Computed values

| Formula | Space group | System | Theory | Remark | Result |
|---|---|---|---|---|---|
| ramsdellite TiO2 | - | Ni incorporated on the Ti sublattice (Ni_Ti), 1 in every 8 substituted | HSE06 hybrid DFT | - | unit-cell parameter a 9.371 angstrom; length of lattice vector b 2.939 angstrom; lattice parameter c 4.845 angstrom; ⟨d⟩ from the doped site to its 6 NNs 1.880 angstrom; ΔV/V (per-atom volumes) -2.064 % |
| tetragonal CoMo2Ti3 | P4/mmm, tetragonal | - | DFT (PBEsol) | - | density of electronic states g(E) within roughly 0.2 eV on either side of the Fermi level 1.099 states/eV per atom; spin polarization near the Fermi level -1.34 %; arithmetic mean of the Voigt and Reuss shear moduli 38.88 GPa; modulus of elasticity (Hill average) 109.0 GPa; C11 240.2 GPa; C12 180.3 GPa |
| Hf3Nb4C2N5 | P1 | O substituting for N (site 3 of 5), 1 in 10 | DFT (PBEsol) | - | substitution energy -1.41 eV |
| tetragonal PdO | P42/mmc | neutral H interstitial, 32-atom cell, O-rich | vdW-DF | doubtful: it includes the strain energy of another functional's geometry | defect formation enthalpy ΔH_f 0.58 eV |
| Rh14CuAl | P4/mmm | neutral Rh vacancy (site 1 of 5), 32-atom cell | HSE06 hybrid DFT | - | density of electronic states g(E) within roughly 0.4 eV on either side of the Fermi level 0.863 states/eV per atom |
| (010)-oriented monoclinic HgCd3S3Se surface | Cm, monoclinic | 4.2 Å thick film | MACE-MPA-0 (machine-learned potential) | - | surface energy per unit area 0.18 J/m² |
| monoclinic Ga3SiCP2N | Pm, monoclinic | - | MS-B86bl | - | V/N 15.2 Å3/atom |
| (100)-oriented tetragonal PbAgSeF surface | P4/nmm, tetragonal | 6.1 Å thick film | r2SCAN meta-GGA | - | ionisation energy 4.31 eV |
| Ti3In | Pm-3m | (111) surface, 11.9 Å film | DFT (PBEsol) | - | computed bandgap energy 0.00 eV |
| CaB2H8 | P42/m | neutral H vacancy (site 3 of 3), 44-atom cell | WC | - | computed largest energy gap near the Fermi level 2.692 eV; computed HOMO-LUMO energy gap ΔE_HL 1.065 eV |
| orthorhombic SrBaGe3 | Cmcm, orthorhombic | - | HSE06 hybrid DFT | - | computed bandgap energy 0.00 eV |
| wurtzite MgSe | - | Sb incorporated on the Se sublattice (Sb_Se), 1 in every 24 substituted | r2SCAN meta-GGA | - | substitution energy 3.65 eV |